Simulation summary

an In vacancy near the interface of HfO2 on In-terminated InAs(001), 6.7 Å into the InAs from interface 2, the lower cation-terminated (001) face of InAs against HfO2, at a site bonded to 4 As / HSE (remark: one site in one model; this method missed its lab check) / a$_{iso}$ (75As, atom with the most spin, q = -2): 202.6 MHz
3C-silicon carbide (space group F$\bar{4}$3m, no. 216), C$_{\mathrm{Si}}$-C$_{\mathrm{Si}}$ complex, 3C polytype, charge +1, Cs symmetry, local vibrational mode: the 4th highest of 5, in a phonon gap / r²SCAN / proportion of the vibrational mode's kinetic energy localised on the carbon neighbour with the greater share among the 2 at 1.68 Å from the defect's carbon: 0.33 / kinetic energy distribution (KED) fraction of the mode for C at 1.68 Å from the defect C (lower-share atom of 2): 0.21 / mode kinetic-energy fraction on the defect's C with the larger nearest C-C separation: 0.15 / proportion of the vibrational mode's kinetic energy localised on one carbon atom 1.69 Å from the defect's carbon: 0.04
clean Ir(100) surface after uptake of 3.4 O atoms/nm², reaction H2O(g) → O(surface) + H2(g), surface unit cell of 1.18 nm² / rev-vdW-DF2//r2SCAN+rVV10 (remark: r2SCAN+rVV10 missed its lab check) / mean reaction energy between zero coverage and this coverage: 0.31 eV
clean MgO(100), ordered monolayer of the phosphonic acid C12H27O3P (R-PO(OH)2 → RPO3H* + H*, R = dodecyl, H* on a surface anion) / optB88-vdW on rev-vdW-DF2 geometries (remark: not checked against measurements; a small difference, which magnifies errors; at one density or more, protons moved, so the layer isn't quite the equation's product; at one density or more, the molecules pull a cation off the surface, and may etch it) / energy change per molecule added on taking the packing density from 3.79 to 4.55 per nm² (negative if energy is released): -6.3 eV